r2SCAN gives Zr2Hf3Mg2 [#65] a ρλ product along the least favorable axis of 34.8 ×10⁻¹⁶ Ω m².
r2SCAN+rVV10 predicts that C3H5N3O8 [#36] has a DOS effective mass md* of the conduction band of 14 m0, a CB effective density of states at 300 K of 1.3e+21 per cm³, an energy difference between the first and second conduction bands of 0.00 eV, a valence-band hole effective mass of 12 m0, a valence band DOS mass of 17 m0 and a valence-band effective DOS at 300 K of 1.7e+21 per cm³.
r2SCAN gives ScPd4Au4 [I4/mmm] a modulus of rigidity of 51.3 GPa, a Young's modulus E of 139 GPa, a Poisson's ratio of 0.36, a density ρ of 14.2 g/cm^3, a bulk modulus −V(∂P/∂V) of 161 GPa and an AU of 0.62.
r2SCAN gives CoZrMg2 [#99] a ρλ product along the least favorable axis of 31.8 ×10⁻¹⁶ Ω m².
r2SCAN gives AlNbSc2B8 [#191] a modulus of rigidity of 161 GPa, a Young's modulus E of 388 GPa, a Poisson's ratio of 0.20, a density ρ of 4.38 g/cm^3, a bulk modulus −V(∂P/∂V) of 217 GPa and an AU of 1.7.
r2SCAN predicts that Ag2KF3 [#36] has a computed electronic band gap of 1.2 eV.
r2SCAN+U gives CuNi2Ge4O12 [P-1] a dNN(Ge–O) of 1.74 Å, a dNN(Ni–O) of 1.89 Å and a dNN(Cu–O) of 1.90 Å.
r2SCAN+rVV10 predicts that BiBa3As [#65] has a formation energy from the elements of -1.2 eV atom⁻¹.